Computed values

Compound, Space group, Theory, Splitting of the top two valence bands [eV]
F₃ISn₂, #63, r2SCAN, 0.23